DFT results

MS-PBEl run on La2YCuO6 (P2/m) finished: hole eff. mass (directional harmonic avg.) = 2.443 mₑ
DFT-r2SCAN run on K2Li4BiSb (Pmm2) finished: hole eff. mass (directional harmonic avg.) = 0.321 mₑ